At the r²SCAN level, perovskite LaZrO2N shows a bulk modulus B of 182 GPa.

At the r²SCAN level, CrIr3 [Pm-3m] shows a bulk modulus B of 315 GPa.

According to r2SCAN+rVV10, Ca3SbP [Pnma] has a bulk modulus B of 43 GPa.

According to r²SCAN, Sc3NiAu2Zn3 [P-62m] has a bulk modulus B of 110 GPa.

At the r²SCAN level, AgAuV2S4 [P-3m1] shows a bulk modulus B of 79 GPa.

According to r²SCAN, ScAlSi [Cmcm] has a bulk modulus B of 104 GPa.

According to r2SCAN+rVV10, Cu2HgSiTe2Se2 [C2] has a bulk modulus B of 62 GPa.

At the r²SCAN level, SrCuGe2 [Cmcm] shows a bulk modulus B of 67 GPa.

At the r²SCAN level, MgPd2Sn [P4/mmm] shows a bulk modulus B of 124 GPa.

At the r²SCAN level, Ca3Co(CN)3 [P63/m] shows a bulk modulus B of 76 GPa.

At the r²SCAN level, MoPd2Au [R3m] shows a bulk modulus B of 190 GPa.

According to r²SCAN, BaCoIrAs2 [I-4m2] has a bulk modulus B of 75 GPa.